Calculated properties

r2SCAN+rVV10 run on C2H2 adsorbed on the fluorinated m-HfO2(-111) surface with a surface F density of 18.3 nm⁻², coverage 0.76 per nm², intact (remark: the surface is metastable, as it has a lower form) finished: minimum nonbonded C(ads)···Hf(surf) distance = 3.36 Å, largest C-H bond length change, adsorbed minus free molecule = 0.004 Å, largest change in C–C bond distance upon adsorption = 0.003 Å